First-principles data

With VASP (r2SCAN) with the Fermi model, we obtain for 35-nm-thick silicon film containing 6×10²⁰ phosphorus atoms/cm³ on a wafer with 3×10¹⁷ boron atoms/cm³ after heat treatment at 1220 °C for 0.005 seconds a drive-in of 13.8 nm, a sheet resistivity of 128 Ω/sq, a junction slope of 1.07 nm/decade and a N_active at the surface of 30.6 10¹⁹ cm⁻³.